First-principles data

r²SCAN run on CaPdCuGe2 [No. 119] finished: L* = 73, a* (CIELAB colour) = 12, yellowness (b*) = 9, chroma C* = 15
r²SCAN+rVV10 run on C11H13N5O4S [P-1] finished: V/N = 9.3 Å3/atom
r²SCAN run on CaBeO2 [No. 152] finished: effective mass of holes in the a–b plane = 5.0 m_e, hole mass parallel to the c-axis = 1.9 m_e
HSE06 run on Ag2AuV3S6 [No. 189] finished: calculated lowest direct bandgap = 0.39 eV